rhombohedral CsCrS2 [No. 166] | DFT (PBEsol) | second-order elastic constant C44 35.50 GPa | largest local magnetic moment (spin contribution) 2.731 μ_B | ν_VRH 0.248 | longitudinal acoustic velocity (polycrystalline average) 4.783 km s⁻¹ | transverse wave speed cT in a polycrystalline solid 2.768 km s⁻¹ | Debye temperature derived from elastic moduli 326.6 K